First-principles data

Crystal; Symmetry; System; Functional; Remark; Magnetization M [Bohr magnetons per atom]
orthorhombic Co₄NiPt; Pmm2, No. 25; (110) facet, film thickness 6.2 Å; PBEsol; -; 1.34
trigonal CdCrIO₆; P312, No. 149; -; r2SCAN+rVV10; not the ground state; 0.33
La2NiRuO6; P21/c; (010) surface, 11.3 Å film; r2SCAN+rVV10; -; 0.40
Rh4Ni5; I4/mmm; (100) surface, 3.9 Å film; PBEsol; -; 0.82
hexagonal AlFe₃; P6₃/mmc, No. 194; (10-11) facet, film thickness 9.0 Å; LDA; -; 1.81
tetragonal CrO₄Sn; I-4m2, No. 119; (100) facet, film thickness 5.7 Å; BEEF-vdW; -; 0.33
monoclinic CrMnSe₄; P2/m, No. 10; -; HSE06; -; 0.88
eta-Mn₃N₂; -; -; r2SCAN; not the ground state; 2.09
inverse Heusler CoMn₂Sb; -; (110) facet, film thickness 4.2 Å; LDA; -; 2.23
tetragonal CrIr₂Rh; I4/mmm, No. 139; -; r2SCAN; -; 0.38
tetragonal BaCa₃Fe₂O₁₂Sr₂; P-4, No. 81; -; MS-PBEl; doubtful; 0.40
orthorhombic NiO₆V₂; Amm2, No. 38; (010) facet, film thickness 5.3 Å; r2SCAN+rVV10; -; 0.22
Cs2MoOCl5; I4mm; (100) surface, 10.7 Å film; r2SCAN; -; 0.11
double perovskite Ca₂CoO₆Te; -; (010) facet, film thickness 11.2 Å; r2SCAN+rVV10; -; 0.40
GeNiY₂; -; (010) film, approximately 8 Å thick, indexed in the ordered unit cell, with Fe on the outermost Ni sites; HSE06; -; 0.25
tetragonal C₂FeSc; P4/nmm, No. 129; (100) facet, film thickness 9.9 Å; LDA; -; 0.35
SrCoGe2; R-3m; -; r2SCAN; -; 0.24
tetragonal Al₃CoPd₂; P4/mmm, No. 123; (110) facet, film thickness 6.2 Å; HSE06; -; 0.24
trigonal O₆PbRuTe; P312, No. 149; -; HLE16; -; 0.22
orthorhombic Al₃TiZr₄; Fmmm, No. 69; -; PBEsol; -; 0.02
hexagonal B₄FeTa; P6/mmm, No. 191; (11-20) facet, film thickness 4.6 Å; HSE06; -; 0.33
hexagonal CoCuRu₂; P-6m2, No. 187; (11-20) facet, film thickness 5.2 Å; PBEsol; -; 0.47
Rb2CoO3; Cmce; -; WC; not the ground state; 0.25
trigonal Br₆CoCs₂Sc; P-3m1, No. 164; -; LDA; -; 0.20